ilmenite-type ZnSiO3 (R-3), at 10 GPa by r2SCAN+D3(BJ) => static permittivity 10.7
Rb2NaLiTe2 (P-4m2) by GGA-PBEsol => static permittivity 9.3
LiGaS<sub>2</sub> (I-42d, tetragonal), using the LiInS<sub>2</sub> cell parameters by r²SCAN => static permittivity 8.5
BaScAgTeSe2 (Cmc21) by GGA-PBEsol (remark: doubtful) => static permittivity 26.5
SrAlInSnO<sub>6</sub> (R3, rhombohedral) by r²SCAN => static permittivity 9.1
ZnHfF6 (R-3) by r2SCAN+D3(BJ) => static permittivity 7.3
Ti<sub>4</sub>Pt<sub>4</sub>In<sub>2</sub>BiSb (I-4, tetragonal) by GGA-PBEsol (remark: doubtful) => static permittivity 27.6
Sr<sub>2</sub>TiGeO<sub>6</sub> (Fm-3m, cubic) by GGA-PBEsol => static permittivity 38.9